Calculations on Zn_Y in C-type yttrium(III) oxide (charge 0, spin 1/2, on the Y site with 6 O at a mean 2.28 Å, about C1 symmetry, nucleus: Y with 6 O at 2.23 to 2.37 Å, 2.37 Å from the atom with the most spin) with DD-PBE0 on HSE06 geometries (remark: a lower, rearranged state exists; the isotropic part lacks core polarization) yield a ⁸⁹Y isotropic hyperfine coupling constant of 5.21 MHz and an axial component b of the ⁸⁹Y hyperfine tensor (where A∥ = a + 2b) of 0.21 MHz.